{"formula": "Co₂RuNiCu₃", "sg": "Fmm2, #42", "case": "40% unlike-species pairs, I4mm ordering", "xc": "DFT (PBEsol)", "calculated density [g/cm^3]": 9.879, "mean distance to the closest neighbouring atom [angstrom]": 2.459}
{"formula": "Sc₆AsN₅", "sg": "P31m, #157", "xc": "r2SCAN meta-GGA", "calculated density [g/cm^3]": 3.628, "mean distance to the closest neighbouring atom [angstrom]": 2.133, "length of lattice vector a [angstrom]": 6.364, "c-axis length [angstrom]": 5.411, "mean distance between the Sc site and its first-shell neighbors [angstrom]": 2.124}
{"formula": "Ba₂IrPtS₆", "sg": "Fm3̄m, #225", "xc": "r2SCAN meta-GGA", "calculated density [g/cm^3]": 6.376, "mean distance to the closest neighbouring atom [angstrom]": 2.596, "length of lattice vector a [angstrom]": 9.619, "avg. NN distance at the S site (2 neighbors) [angstrom]": 2.405}
{"formula": "CdPb₃Se₂Te₂", "sg": "R3m, #160", "xc": "HSE06 hybrid DFT", "calculated density [g/cm^3]": 7.916, "mean distance to the closest neighbouring atom [angstrom]": 3.059, "length of lattice vector a [angstrom]": 4.402, "c-axis length [angstrom]": 43.01, "avg. NN distance at the Cd site (6 neighbors) [angstrom]": 2.990}
{"formula": "Ca₄TiRuO₈", "sg": "Cmmm, #65", "xc": "r2SCAN meta-GGA", "calculated density [g/cm^3]": 4.122, "mean distance to the closest neighbouring atom [angstrom]": 2.025, "length of lattice vector a [angstrom]": 5.455, "unit-cell edge length b [angstrom]": 11.82, "c-axis length [angstrom]": 5.461, "avg. NN distance at the Ca site (9 neighbors) [angstrom]": 2.611}
{"formula": "Fe₄As₃PSe₄", "sg": "P1̄, #2", "case": "40% unlike-species pairs, P1̄ ordering", "xc": "HSE06 hybrid DFT", "calculated density [g/cm^3]": 7.303, "mean distance to the closest neighbouring atom [angstrom]": 2.310, "length of lattice vector a [angstrom]": 6.412, "unit-cell edge length b [angstrom]": 8.180, "c-axis length [angstrom]": 8.223}
{"formula": "VWMoMn", "sg": "P4̄3m, #215", "xc": "r2SCAN meta-GGA", "calculated density [g/cm^3]": 11.58, "mean distance to the closest neighbouring atom [angstrom]": 2.598, "length of lattice vector a [angstrom]": 6.048}
{"formula": "rock-salt InAs", "sg": "Fm-3m", "xc": "r2SCAN meta-GGA", "calculated density [g/cm^3]": 6.869, "mean distance to the closest neighbouring atom [angstrom]": 2.841, "length of lattice vector a [angstrom]": 5.682, "avg. NN distance at the As site (6 neighbors) [angstrom]": 2.841, "lab value": "InAs (zincblende, F-43m): density 5.7 g/cm³ (298 K)"}
{"formula": "CaAlBr₆", "sg": "Fm3̄m, #225", "xc": "r2SCAN meta-GGA", "calculated density [g/cm^3]": 2.984, "mean distance to the closest neighbouring atom [angstrom]": 2.524, "length of lattice vector a [angstrom]": 10.68, "mean distance between the Br site and its first-shell neighbors [angstrom]": 2.475}
{"formula": "YSc₂Sn₄", "sg": "Immm, #71", "xc": "DFT (PBEsol)", "calculated density [g/cm^3]": 6.239, "mean distance to the closest neighbouring atom [angstrom]": 2.941, "length of lattice vector a [angstrom]": 4.143, "unit-cell edge length b [angstrom]": 4.189, "c-axis length [angstrom]": 20.05, "mean distance between the Sn site and its first-shell neighbors [angstrom]": 2.908}
{"formula": "W2MoTe6", "sg": "C2/m", "xc": "r2SCAN+rVV10", "calculated density [g/cm^3]": 8.693, "mean distance to the closest neighbouring atom [angstrom]": 2.680, "length of lattice vector a [angstrom]": 17.70, "unit-cell edge length b [angstrom]": 3.517, "c-axis length [angstrom]": 8.297, "cell angle beta (conventional cell) [deg]": 114.6}
{"formula": "Ni₈N", "sg": "Fm3̄m, #225", "case": "opposite spins on successive (111) layers", "xc": "DFT (PBEsol)", "calculated density [g/cm^3]": 8.911, "mean distance to the closest neighbouring atom [angstrom]": 1.983}
{"formula": "O", "sg": "Cmme, #67", "xc": "r2SCAN+D3(BJ)", "calculated density [g/cm^3]": 2.255, "length of lattice vector a [angstrom]": 2.999, "lab value": "O2 (solid): density 1.512 g/cm³ (30 K)"}
{"formula": "WHfTe₄", "sg": "Cm, #8", "xc": "r2SCAN+rVV10", "calculated density [g/cm^3]": 8.913, "mean distance to the closest neighbouring atom [angstrom]": 2.776, "length of lattice vector a [angstrom]": 14.61, "unit-cell edge length b [angstrom]": 3.582, "c-axis length [angstrom]": 6.739, "cell angle beta (conventional cell) [deg]": 112.7}
{"formula": "Sn₄Zn₂Se₅Te", "sg": "P3m1, #156", "xc": "r2SCAN meta-GGA", "calculated density [g/cm^3]": 4.596, "mean distance to the closest neighbouring atom [angstrom]": 2.658, "length of lattice vector a [angstrom]": 4.014, "c-axis length [angstrom]": 29.21, "avg. NN distance at the Sn site (4 neighbors) [angstrom]": 3.099}
{"formula": "CoIn₂", "sg": "Fm3̄m, #225", "xc": "r2SCAN meta-GGA", "remark": "doubtful: a missing or small moment may come from starting with too little spin, or none", "calculated density [g/cm^3]": 8.260, "mean distance to the closest neighbouring atom [angstrom]": 2.661, "length of lattice vector a [angstrom]": 6.145, "avg. NN distance at the Co site (8 neighbors) [angstrom]": 2.661, "lab value": "CoIn2 (CuMg2 type, Fddd): density 8.68 g/cm³"}